Simulation summary

Crystal	Symmetry	System	Method	Remark	CBM depth below vacuum [eV]
Pb4SnSSe4	I4/m	(100) face, d_slab = 14.3 Å	EV93	-	3.25
Tl2MnSnTe4	I-42m	(100) face, d_slab = 4.2 Å	r2SCAN	not the ground state	4.47
HfSeH2	R-3m	2D sheet, layer number N = 1	HSE12s+SOC	-	4.51
HfPt4S4Se6	Cm	2D sheet, layer number N = 1	rVV10	-	4.93
wurtzite BP	-	(10-10) face, d_slab = 16.5 Å	r2SCAN	-	4.42
CsAuClF2	C2/m	(010) surface, 9.8 Å film	WC	-	5.30
Sc5Ga2N7	C2/m	(001) face, d_slab = 13.7 Å	TASK	-	1.37
ilmenite-type MgGeO3	-	(10-11) face, d_slab = 4.1 Å	SCAN	-	2.20
ordered Cs0.5Rb0.5BrF	I4mm	(100) face, d_slab = 8.3 Å	PBEsol	-	2.96
clinopyroxene NaScGe2O6	-	(001) face, d_slab = 5.3 Å	r2SCAN+D3(BJ)-ATM	-	3.48
ullmannite-type IrSbSe	-	(001) face, d_slab = 12.4 Å	TASK	-	4.21
ZnCN2	R-3m	(11-20) face, d_slab = 9.7 Å	r2SCAN	-	3.34
SrCuBiSe3	P2_1/m	(010) face, d_slab = 6.1 Å	HISS+SOC	-	4.10
KMoPO5Cl	P4/nmm	(100) surface, 9.7 Å film	HISS	-	3.77
ordered In0.25Al0.75P0.75As0.25	Cm	(010) face, d_slab = 9.9 Å	r2SCAN	-	4.37
Sn2HfF8	-	neutral tin vacancy in a sheet, 33-atom supercell	vdW-DF-C09	-	3.03
LuVO4	-	thin (001)-oriented layer, ~8 Å thick, indexed on the ordered crystal's axes, outermost O replaced by S	HSE06	-	5.29
Cs3IrF6	C2/m	(010) face, d_slab = 6.4 Å	HSEsol+SOC	-	1.11
KTaO3	R-3	(11-20) face, d_slab = 8.1 Å	HISS	-	1.54
CaAg2TeSe4	Imma	(110) face, d_slab = 5.7 Å	HSE06	-	4.12
LaSbO4	C2/c	(001) surface, 8.2 Å film	r2SCAN+D4	-	3.24
ordered In0.5Ga1.5NAs	P3m1	(11-20) face, d_slab = 7.2 Å	r2SCAN	-	4.26
RbAgS3	C2/c	(001) face, d_slab = 14.0 Å	PBEsol	-	3.28
CuTeSeCl	P21/c	sheet, 2 layers	MS1	-	4.09
HgS	P4_2/mnm	(110) face, d_slab = 12.7 Å	PBEsol	-	5.16
ordered GaP0.2As0.4Sb0.4	I-4m2	(100) face, d_slab = 4.1 Å	SOGGA	-	3.93
BaNiO3	P6_3mc	(11-20) face, d_slab = 5.6 Å	r2SCAN	-	3.24
CaS2O6	-	scandium incorporated on the calcium sublattice in a sheet, 1-in-4 replacement	r2SCAN	-	2.25
orthorhombic CsMnO4	Pnma	(001) face, d_slab = 4.0 Å	HISS+SOC	-	4.63
trirutile Ta2VO6	-	(100) face, d_slab = 9.5 Å	r2SCAN+rVV10	not the ground state	4.79
Bi2InS4Cl	C2/m	(010) face, d_slab = 9.7 Å	PBEsol	-	4.45
Bi3SbS2Te4	Pm	2D sheet, number of layers: 2	HSE06+D3	doubtful	4.38